DFT results

aqueous equilibrium [Cu(CN)2(H2O)2]⁻ + CN⁻ ⇌ [Cu(CN)3]²⁻ + 2 H2O, ligand, in any protonation state: cyanide by ωB97M-V/C-PCM//B3LYP-D4 with no outer waters (remark: the same calculation in ωB97M-V/SMD missed its lab check) → log₁₀ K_bind (25 °C) 7.7
MoOCl₄* + H* -> MoOCl₃* + HCl* step on the Si-terminated tetragonal MoSi₂(112) slab by r²SCAN+rVV10//rev-vdW-DF2 (remark: the same calculation in rev-vdW-DF2 missed its lab check; the surface itself rearranges; further bonds break past the saddle) → E_TS − E_IS, with the reactants adsorbed separately as the initial state 2.22 eV
GaAs (F-43m) with Mg on 1.56% of the Ga sites (3.4×10²⁰ cm⁻³), periodic array of neutral dopants, at the undoped r2SCAN lattice by r²SCAN → direction-averaged linear strain of the lattice at zero stress 0.074 %, linear lattice strain per unit dopant concentration 2.17 Å³
clean Cu(111) surface, Cl atom (bonded to 3 Cu of the surface) of reacted MoOCl4 (split into Cl3MoO (on Cu) and Cl (on Cu)), 1.14 nm⁻² coverage by PBEsol ΔSCF on r²SCAN+rVV10 geometries (remark: its lab check passed, but had no case like this; other products may be lower) → Cl 2p3/2 BE (vs. E_F, one-point calibration to experiment) 198.30 eV
gaseous SiHFI2⁻, doublet, anion of: fluorodiiodosilane by ωB97X-D3(BJ) → Hirshfeld charge on Si 0.12 e, Hirshfeld charge on H -0.11 e, Hirshfeld charge on F -0.25 e, Hirshfeld charge q(I) per atom -0.39 e, Si Hirshfeld spin population 0.48, H Hirshfeld spin population 0.04
single K atom on freestanding 1H-MoTe₂ monolayer with one Te vacancy in the top Te layer by RPBE on r²SCAN+rVV10 geometries (remark: not checked against measurements) → E_a for penetration of the sheet from above, from the landing site 5.56 eV, activation energy for passing through the sheet from below, starting from the landing site 5.04 eV
hydroxylated monoclinic ZrO₂(1̄11), with 4.5 bridging OH per nm², after replacing 0.8 OH per nm² by Br, in-plane supercell area: 1.33 nm2 by r²SCAN+rVV10 → n_bb,broken per simulation cell 0.0
trigonal Y₂CH₂ (P3̄m1, #164), relaxed using the r2SCAN functional by HSE06 + Boltzmann transport with a constant mean free path (remark: the same calculation in r2SCAN missed its lab check; its Fermi surface is small, so slight doping could change this greatly; the mean Hall coefficient's sign depends on the scattering that is assumed) → 295 K ordinary Hall coeff. (low field, B along a, − for electrons, + for holes) -129 ×10⁻¹⁰ m³/C, R_H (ordinary, B → 0, B ∥ c, T = 295 K, negative if electron-like) -87.2 ×10⁻¹⁰ m³/C, ordinary Hall coefficient R_0 in the weak-field limit at 295 K, averaged over directions (negative for electron-like carriers) -115 ×10⁻¹⁰ m³/C
isolated neutral B–Tc atom pair, lowest-energy state found, separate α and β spatial orbitals by scalar-relativistic r²SCAN → ⟨S²⟩ at 1.5 Å 2.35
hexagonal close-packed Ti, Be_Ti defect by GGA-PBEsol (remark: this method missed its lab check) → relaxation volume -8.1 Å³, strain derivative of the formation energy under tensile biaxial strain in the (001) plane 64 meV/%, ∂E_form/∂ε for [100] uniaxial loading with free lateral relaxation, tensile strain positive 18 meV/%
clean Cu₂O(111) surface, ordered monolayer of the phosphonic acid C10H6F17O3P (R-PO(OH)2 → RPO3H* + H*, R = 1H,1H,2H,2H-perfluorodecyl, H* on a surface anion), packing density 3.23 molecules/nm², 1 per supercell by rev-vdW-DF2 (remark: this kind of calculation missed its lab check; such tilts were far too large; a non-stoichiometric surface may be more stable; includes a rearrangement of the surface) → off-normal tilt of the molecular chains 39 deg
gas-phase reaction Zr(NEt2)(OMe)3 → Zr(OMe)3 + NEt2 by PBE0-D3(BJ) → reactant Zr-N distance to the leaving group 2.046 Å, Σ(Wiberg-Mayer bond orders) to the leaving ligand 0.92, k_rel (relaxed force constant) of the bond undergoing dissociation 282 N/m, net Bader charge on the leaving group in the reactant -0.58 e, vertical bond dissociation energy, electronic energy only 384 kJ mol⁻¹
amorphous In-Ga-Zn oxide (In:Ga:Zn = 10:1:1), O atom (bonded to 4 In; 3.74 Å from the defect) at interstitial H (charge -1; as a hydroxyl; nearest metals In at 2.6 Å, Ga at 2.6 Å, Ga at 2.8 Å, In at 2.8 Å and In at 3.1 Å) by LAK on r²SCAN geometries (remark: such values missed their lab check; a learned potential made the glass; it may ionize in a larger cell; metals trap two of the electrons, and in HSE06 such forms are almost never as stable as charge +1; includes a lasting rearrangement of the glass; the sign means little, as η is near 1) → ¹⁷O quadrupole coupling C_Q (eQV_zz/h) 1.49 MHz
a-InGaZnO (In:Ga:Zn = 1:2:1), Zn atom (bonded to 3 O and 1 H; to 4 O without the defect; 1.71 Å from the defect) at an O vacancy holding one H (charge -1; as H on metal; the missing O was bonded to 1 Ga and 3 Zn; nearest metals Zn at 1.7 Å, Zn at 1.8 Å, Zn at 2.3 Å, Ga at 2.8 Å and In at 3.5 Å) by HSE06 on r²SCAN geometries (remark: such values missed their lab check; a learned potential made the glass; metals trap two of the electrons, and in HSE06 such forms are almost never as stable as charge +1) → ⁶⁷Zn quadrupolar coupling constant C_Q 22.1 MHz
single N-for-O substitution in an amorphous oxide with cation composition In:Ga:Zn = 2:1:3, O site with Ga–O = 1.78 Å and Zn–O = 1.88, 1.97 Å before defect formation, E_F = E_CBM, chemical potentials from ½N₂ and ½O₂ by DD-PBE0 (remark: a learned potential made the glass; not checked against measurements, and a related check on crystals missed; a single hole may be bound too weakly; one site in one model) → formation energy in charge state 0 4.41 eV
one Ni atom on a freestanding ML h-BN membrane with a double-vacancy (DV) defect by RPBE on r²SCAN+rVV10 geometries (remark: not checked against measurements; leaving the opening costs more) → penetration barrier through the sheet from the landing site 0.41 eV
cubic Mo (Im3̄m, #229), one nitrogen atom captured by a single vacancy, nitrogen uptake from NH₃ with H₂ evolution, at a site bordered by 5 Mo, counting the cost of creating the vacancy by PBEsol on rescaled r²SCAN geometries (remark: not checked against measurements) → solution energy without ZPE correction 2.54 eV, ΔE_sol (with r2SCAN ZPE correction) 2.13 eV
perovskite-structured BaZrO₃, (111)-oriented single-domain P1̄ film, misfit strain u_m = -2%, pseudocubic axes ordered a ≤ b ≤ c, 0 K, fixed-strain boundary conditions by r²SCAN+rVV10 with PBEsol's Born charges and ε∞ (remark: not checked against measurements; its symmetry isn't settled) → smallest principal value of the zero-frequency dielectric tensor 36.8, second-largest principal static dielectric constant 38.7, max. principal static k-value 45.0
gas-phase dissociation Nb(NtBu)(OH)2 → Nb(NtBu)(OH) + OH by ωB97M-V//ωB97X-D3(BJ) (remark: not checked against measurements; a ground state's spin is unsure) → energy required to break the bond at T = 0 K 5.38 eV
amorphous SiOCN containing 11 atomic percent hydrogen (modeled as Si₄₀O₄₀N₁₈C₁₀H₁₄), reaction Si-N + HCl → Si-Cl + H-N of one molecule with one Si-N bond, for one 1.69 Å bond between the attacked Si (bound to 2 O, 2 N) and the leaving N (bound to 1 H, 2 Si, at 117° and 135° to the bond), selected for a low-energy transition state by PBE0-D3(BJ) on r²SCAN+rVV10 geometries (remark: barely checked against measurements; the glass is a bond-switching model; probably about 0.2 eV too low, to judge by coupled cluster on molecules; the highest of 2 saddles; the attacked bond doesn't fully break; a higher saddle may lie on the way) → TS energy (relative to the isolated molecule and bare glass) 0.23 eV, energy barrier relative to the most stable pre-reaction complex at the bond 0.79 eV
surface reaction Al(CH₃)₂_ads → Al(CH₃)_ads + CH₃_ads over Ru(101̄5) by RPBE//rev-vdW-DF2 → activation barrier relative to the adsorbed reactant 0.02 eV
aqueous half-reaction [Cr(OH)2(H2O)4]⁺ + H⁺ + e⁻ ⇌ [Cr(OH)(H2O)4]⁺ + H2O by r²SCAN-D4/SMD//B3LYP-D4 with 12 explicit outer waters (remark: the method's mean absolute error on like measurements is 0.30 V) → standard reduction potential E° versus the standard hydrogen electrode -0.85 V
Zr-doped polar orthorhombic HfO₂ (Pca2₁) with Zr on 50% of cation sites, 0 GPa, Hf₁₆Zr₁₆O₆₄ quasirandom supercell, single configuration by r²SCAN+rVV10 → mean Born effective charge on Zr atoms 5.34 e, mean Born effective charge on Hf atoms 5.25 e, mean Born effective charge on O atoms -2.65 e
the gas-phase dissociation W(CO)(N2) → W(N2) + CO by CCSD(T)//ωB97X-D3(BJ) (remark: not checked against measurements; includes a large, rough spin-orbit shift; a ground state's spin is unsure) → energy required to break the bond at T = 0 K 1.19 eV
amorphous InGaZnO4 with 6.9 OH per nm², surface Zn atom (bonded to 4 O; 1.1 Å below the adsorbate-free surface's top heavy atom) beside intact adsorbed TiCl4, coverage 0.86 per nm² by r²SCAN ΔSCF on r²SCAN+rVV10 geometries (remark: its lab check passed, but had no case like this; one small patch, and a learned potential made the glass; the surface is metastable, as it has a lower form; a bond of the surface opens) → Zn 2p3/2 binding energy shift relative to the substrate peak 0.94 eV, initial-state term of ΔE_B(Zn 2p3/2) relative to the substrate line 0.78 eV, final-state contribution to the Zn 2p3/2 core-level shift relative to the substrate peak 0.16 eV
gaseous RuF(CO)4⁺, cation of: tetracarbonylfluororuthenium by ωB97M-V//ωB97X-D3(BJ) → GS spin multiplicity 1
OH-covered SiO₂ (0001) surface (α-quartz model) with 9.7 silanediol-type hydroxyls per nm², counted as OH, etch step (*O)2SiF(OH) + H2O(g) → (*O)SiF(OH)2 + *OH (H2O breaking the Si-O back bond), in-plane supercell area: 1.44 nm2 by HSE06-D3(BJ)//r²SCAN+rVV10 (remark: not checked against measurements) → adsorption energy E_ads prior to reaction, with negative values for exothermic adsorption -0.52 eV, reaction energy referenced to the separated reactants 0.01 eV, ΔE (separated reactants → product, best site) -0.08 eV
gaseous SiEtCl3, name: trichloro(ethyl)silane by binary-encounter-Bethe (BEB) theory on Hartree-Fock orbitals with an ωB97M-V threshold (remark: not checked against measurements) → Maxwell-averaged electron ionisation rate coefficient ⟨σv⟩ at T_e = 2 eV 1.9e-16 m³/s, Maxwell-averaged electron ionisation rate coefficient ⟨σv⟩ at T_e = 3 eV 2.2e-15 m³/s, Maxwell-averaged electron ionisation rate coefficient ⟨σv⟩ at T_e = 5 eV 1.8e-14 m³/s, Maxwell-averaged electron ionisation rate coefficient ⟨σv⟩ at T_e = 10 eV 1.1e-13 m³/s
diamond cubic Si (Fd3̄m, #227), (Oᵢ–Zn_Si) defect complex, charge -1, spin 1/2, about Cs symmetry, nucleus: O with 2 Si at 1.63 Å, part of the defect, 1.63 Å from the atom with the most spin by HSE → principal component of A(¹⁷O) with the smallest absolute value -29.3 MHz, principal component of A(¹⁷O) with the second-largest magnitude -29.9 MHz, ¹⁷O HFC principal value A_ii (greatest in magnitude) -48.8 MHz, core-polarization contribution to the ¹⁷O isotropic hyperfine coupling constant 4.75 MHz
the reaction COOH* → CO* + OH* on Si-terminated MnP-type RhSi(011) (axes b < a < c) by optB88-vdW//rev-vdW-DF2 (remark: not checked against measurements) → ΔE_rxn (species adsorbed separately) -0.98 eV
monoclinic HfO₂, (N_O–Ba_Hf) defect complex, charge +2, at a 3-fold site of O, C1 symmetry, atom: the defect's N, with 2 O, 2 Hf and 1 Ba as neighbours by r²SCAN → highest single-atom vibrational wavenumber with all other atoms frozen 920 cm^-1, Einstein-oscillator wavenumber ν̃_E for one atom vibrating along its second-stiffest axis in an otherwise rigid lattice 688 cm^-1, ν̃_E (softest axis, all other atoms fixed) 331 cm^-1
surface reaction CH₃CH(C)OH_ads → CH₃CHC_ads + OH_ads over Co(0001) by rev-vdW-DF2 (remark: not checked against measurements) → ΔE_rxn (species adsorbed separately) -0.74 eV